We ran r2SCAN on VMnP (Pnma) and found that its density ρ is 6.34 g cm⁻³, its formation energy ΔEcp relative to the most competing phases is -39 meV per atom, its atomization energy per atom is 4.51 eV atom⁻¹ and its electronic density of states at the Fermi level N(EF) is 0.60 per eV per atom.
We ran r2SCAN+rVV10 on scheelite-type CaSeO4 and found that its density ρ is 4.15 g cm⁻³, its formation energy ΔEcp relative to the most competing phases is -124 meV per atom and its atomization energy per atom is 4.60 eV atom⁻¹. When it is measured, the density is 3.93 g/cm³ (tetragonal).
We ran r2SCAN on Tm2O3 (Ia-3) and found that its density ρ is 9.15 g cm⁻³ and its formation energy ΔEcp relative to the most competing phases is -627 meV per atom. Measurements on Tm2O3 (Ia-3) find a density of 8.9 g/cm³.
We ran r2SCAN on MnBe3 (P4/mmm) and found that its density ρ is 3.93 g cm⁻³, its formation energy ΔEcp relative to the most competing phases is 72 meV per atom, its atomization energy per atom is 3.77 eV atom⁻¹ and its electronic density of states at the Fermi level N(EF) is 0.32 per eV per atom.
We ran r2SCAN+rVV10 on KSn3As3 (Pnma) and found that its density ρ is 5.08 g cm⁻³, its formation energy ΔEcp relative to the most competing phases is -30 meV per atom and its atomization energy per atom is 3.25 eV atom⁻¹.
We ran r2SCAN on Ag2InBO4 (I-4) and found that its density ρ is 6.77 g cm⁻³, its formation energy ΔEcp relative to the most competing phases is 165 meV per atom and its atomization energy per atom is 4.53 eV atom⁻¹.
We ran r2SCAN on Sr2H3I (P-3m1) and found that its density ρ is 4.25 g cm⁻³, its formation energy ΔEcp relative to the most competing phases is 2 meV per atom and its atomization energy per atom is 2.99 eV atom⁻¹.
When ZnAl2O4 spinel (Fd-3m) is calculated with r2SCAN, the density ρ is 4.62 g cm⁻³, the formation energy ΔEcp relative to the most competing phases is -66 meV per atom and the atomization energy per atom is 5.76 eV atom⁻¹. In the lab, ZnAl2O4 (Fd-3m) shows a density of 4.615 g/cm³ (spinel, X-ray density).
When Hf5Co (Cmcm) is calculated with r2SCAN, the density ρ is 13.18 g cm⁻³, the formation energy ΔEcp relative to the most competing phases is 111 meV per atom, the atomization energy per atom is 6.12 eV atom⁻¹ and the electronic density of states at the Fermi level N(EF) is 0.92 per eV per atom.
When In4SnSe8 (R3m) is calculated with r2SCAN+rVV10, the density ρ is 5.75 g cm⁻³, the formation energy ΔEcp relative to the most competing phases is 12 meV per atom and the atomization energy per atom is 3.35 eV atom⁻¹.
When CaRu2Ga3 (Cmcm) is calculated with r2SCAN, the density ρ is 6.93 g cm⁻³, the formation energy ΔEcp relative to the most competing phases is 21 meV per atom, the atomization energy per atom is 4.29 eV atom⁻¹ and the electronic density of states at the Fermi level N(EF) is 0.46 per eV per atom.
When Mg3Al (P63/mmc) is calculated with r2SCAN, the density ρ is 2.01 g cm⁻³, the formation energy ΔEcp relative to the most competing phases is 19 meV per atom, the atomization energy per atom is 2.17 eV atom⁻¹ and the electronic density of states at the Fermi level N(EF) is 0.47 per eV per atom.
When TmMn2O5 (Pbam) is calculated with r2SCAN+U, the density ρ is 6.99 g cm⁻³ and the formation energy ΔEcp relative to the most competing phases is -31 meV per atom. In the lab, it shows a density of 6.9 g/cm³ (X-ray).
We ran r2SCAN on TiIr (P4/mmm) and found that its density ρ is 13.41 g cm⁻³, its atomization energy per atom is 6.84 eV atom⁻¹ and its electronic density of states at the Fermi level N(EF) is 0.932 per eV per atom.
When Ag2Au3 (P4/m) is calculated with r2SCAN, the density ρ is 15.41 g cm⁻³, the formation energy ΔEcp relative to the most competing phases is 0 meV per atom, the atomization energy per atom is 3.27 eV atom⁻¹ and the electronic density of states at the Fermi level N(EF) is 0.25 per eV per atom.
We ran r2SCAN on Sr3Ni4Zn4 (I-43m) and found that its density ρ is 5.92 g cm⁻³, its formation energy ΔEcp relative to the most competing phases is 5 meV per atom, its atomization energy per atom is 2.92 eV atom⁻¹ and its electronic density of states at the Fermi level N(EF) is 0.79 per eV per atom.
When TiSn2O6 (P42/mnm) is calculated with r2SCAN, the density ρ is 6.10 g cm⁻³, the formation energy ΔEcp relative to the most competing phases is 33 meV per atom and the atomization energy per atom is 5.46 eV atom⁻¹.
When Mn3(AsO4)2 (P21/c) is calculated with r2SCAN+U, the density ρ is 4.28 g cm⁻³ and the formation energy ΔEcp relative to the most competing phases is -17 meV per atom.
When BaSiTe3 (P-1) is calculated with r2SCAN+rVV10, the density ρ is 5.11 g cm⁻³, the formation energy ΔEcp relative to the most competing phases is 65 meV per atom and the atomization energy per atom is 3.79 eV atom⁻¹.
We ran r2SCAN on Ni4Ga3Al (R3) (non-spin-polarized) and found that its density ρ is 8.05 g cm⁻³, its atomization energy per atom is 4.30 eV atom⁻¹ and its electronic density of states at the Fermi level N(EF) is 0.324 per eV per atom.
When Ag5Zn4Al (P4/mmm) is calculated with r2SCAN, the density ρ is 8.80 g cm⁻³, the formation energy ΔEcp relative to the most competing phases is 28 meV per atom, the atomization energy per atom is 2.40 eV atom⁻¹ and the electronic density of states at the Fermi level N(EF) is 0.23 per eV per atom.
We ran r2SCAN on LaCdTl (P63/mmc) and found that its density ρ is 8.89 g cm⁻³, its formation energy ΔEcp relative to the most competing phases is 57 meV per atom and its electronic density of states at the Fermi level N(EF) is 0.50 per eV per atom.
We ran r2SCAN on Li9Ni4Sn11 (Cmmm) and found that its density ρ is 6.03 g cm⁻³, its formation energy ΔEcp relative to the most competing phases is 59 meV per atom, its atomization energy per atom is 3.09 eV atom⁻¹ and its electronic density of states at the Fermi level N(EF) is 0.29 per eV per atom.
We ran r2SCAN on cubic RbSrCl3 and found that its density ρ is 2.58 g cm⁻³, its formation energy ΔEcp relative to the most competing phases is 69 meV per atom and its atomization energy per atom is 3.84 eV atom⁻¹.